Simulation summary

| crystal | system | method | remark | result |
|---|---|---|---|---|
| gas-phase reaction Al(N(CH3)2)2(hfac) → AlH(N(CH3)2)(hfac) + CH3NCH2 | hfac: hexafluoroacetylacetonate | transition-state theory on ωB97M(2)//PBE0-D3(BJ) with Lindemann falloff | the same calculation in ωB97M-V missed its lab check on main-group rates | log10(k$_{uni}$/s⁻¹) at 300 °C, 100 Pa N$_{2}$ buffer gas -7.6 |
| lone Pd atom on free-standing graphene with a single C vacancy, strained by +4% biaxially | - | rev-vdW-DF2 on r²SCAN+rVV10 geometries | the same calculation in r2SCAN+rVV10 missed its lab check; the saddle is unconfirmed | penetration transition-state energy vs. free atom -4.55 eV; energy relative to an adatom on the pristine sheet at the transition state for passing through -3.00 eV |